DFT results

α-Al2O3 [R-3c], C on O's site next to a vacancy of O, charge +1, spin 1/2, about C1 symmetry, nucleus: Al with 5 O at 1.88 to 2.02 Å and 1 C at 1.99 Å, 1.99 Å from the atom with the most spin
functional: DFT-HSE06
remark: the isotropic part lacks core polarization
smallest-magnitude principal value of the ²⁷Al hyperfine tensor: 30.0 MHz
intermediate-magnitude principal value of the ²⁷Al hyperfine tensor: 30.3 MHz
largest-magnitude principal value of the ²⁷Al hyperfine tensor: 47.5 MHz